{"formula": "zirconium diselenide", "sg": "Pca2_1, No. 29", "case": "Y_Zr center, site fraction 1/8", "xc": "PBEsol", "length of lattice vector a [Å]": 6.661, "unit-cell edge length b [Å]": 6.342, "unit cell dimension c [Å]": 6.458, "mean dopant–neighbour distance over the 7 closest atoms [Å]": 2.846, "volume change per atom [%]": 1.585}
{"formula": "Cd3Sb2P4", "sg": "P-43m, No. 215", "xc": "PBE", "V/N [Å^3/atom]": 27.1}
{"formula": "(10-10)-oriented hexagonal Laves phase zirconium dialuminide surface", "case": "t_film = 9.1 Å", "xc": "PBEsol", "workfunction [eV]": 3.86}
{"formula": "TaWCN", "sg": "Pmm2, No. 25", "xc": "PBEsol", "enthalpy of formation [eV atom⁻¹]": -0.77}
{"formula": "(001)-oriented tetragonal lanthanum niobate surface", "case": "t_film = 11.7 Å", "xc": "PBE", "ionization potential (IP) [eV]": 6.91}
{"formula": "(001)-oriented tin(II) fluoride surface", "sg": "P4_12_12, No. 92", "case": "t_film = 10.7 Å", "xc": "PBE0@PBE", "computed band gap E_g [eV]": 5.09}
{"formula": "(11-20)-oriented BeSiP2 surface", "sg": "R3m, No. 160", "case": "t_film = 10.8 Å", "xc": "HSE06@PBE", "computed band gap E_g [eV]": 0.83}
{"formula": "(010)-oriented FeB-type lanthanum monosilicide surface", "case": "t_film = 7.9 Å", "xc": "PBEsol", "computed band gap E_g [eV]": 0.00, "observed": "bulk LaSi (Pnma): band gap 0 eV (metallic, no gap)"}